Computed values

reaction Rh(hfac)(CO)2* + O* → Rh(CO)2* + CF3C(O)2CHC(CF3)O* on Rh(100), hfac: hexafluoroacetylacetonate by harmonic transition-state theory on RPBE//rev-vdW-DF2 (remark: only an estimate, as no saddle converged) → log10 of the forward rate constant in s⁻¹ (200 °C, per site at unit coverages) 3.4, log10 of the forward rate constant in s⁻¹ (300 °C, per site at unit coverages) 5.1, log10 of the forward rate constant in s⁻¹ (400 °C, per site at unit coverages) 6.3, log10 of the backward rate constant in s⁻¹ (300 °C, per site at unit coverages) 10.1
TS for gas-phase protolytic ligand exchange between TaI₅ and HN(CH₃)₂ forming Ta(N(CH₃)₂)I4 with release of HI, singlet pathway, elementary step 1 of 2 by ωB97X-D3(BJ) → magnitude of the imaginary frequency 51 cm-1, total Hirshfeld charge on the first reactant's atoms -0.15 e
diamond (C), S_{C}–S_{C} complex, charge +1, spin 1/2, about C2h symmetry, nucleus: C with 4 C at 1.54 to 1.58 Å, 2.62 Å from the atom with the most spin, mean of 4 alike by PBEsol on HSE06 geometries → isotropic ¹³C hyperfine coupling a 11.3 MHz, axial ¹³C hyperfine coupling b (A∥ = a + 2b) 0.51 MHz, net spin on the atom (in its Voronoi cell) 0.004 electrons
InAl₃P₄ (space group P4̄3m, cubic), Sb_{Al}, alloy with ordered site occupancies by DFT-HSE06 (remark: the host's gap may be too narrow) → transition level above valence band (+2/+1) 1.16 eV, transition level below conduction band (+2/+1) 1.24 eV, transition level above valence band (+1/0) 1.55 eV, transition level below conduction band (+1/0) 0.85 eV